PBE gives Nb₂CoFeS₂ [Pm] a ⟨dNN⟩ (Fe site, 7-fold coordination) of 2.563 Å.